DFT results

Calculations on F₃Fe (No. 182) with r²SCAN yield a magnetization M of 0.00 μB/atom. Calculations on CaHfO₃ (No. 148) with r2SCANh yield a magnetization M of 0.00 μB/atom. Calculations on HgGa2S4 (I-4) with HSEsol yield a magnetization M of 0.00 μB/atom. Calculations on SrCr2O3 (Cmmm) with r2SCAN+rVV10 yield a magnetization M of 0.00 μB/atom. With r²SCAN, we obtain for L12 MnNi₃ a magnetization M of 1.39 μB/atom. When it is measured, the saturation moment per atom is 1.02 μB (Cu3Au type (L1_2)). Calculations on ScCoH3 (Cmcm) with r²SCAN yield a magnetization M of 0.00 μB/atom. Calculations on Li10Be2O7 (C2) with PBE yield a magnetization M of 0.00 μB/atom. Calculations on LiBO2 (Cmc21) with PBEsol yield a magnetization M of 0.00 μB/atom.